First-principles data

compound & symmetry & case & theory & result \\
\hline
Cu2Cd2In & P-3m1 & (01-11) surface & r²SCAN & *OH adsorption energy ΔE from r2SCAN -0.05 eV; ΔE_Cl* (r2SCAN) -1.11 eV; r2SCAN adsorption energy of Cl relative to that of OH -1.06 eV \\
Fe₄Ni₅Zn (001) surface & Pmmm, #47 & - & r²SCAN & *OH adsorption energy ΔE from r2SCAN -0.80 eV; *OOH adsorption energy ΔE from r2SCAN 2.74 eV; r2SCAN adsorption energy difference (OH minus OOH) -3.54 eV \\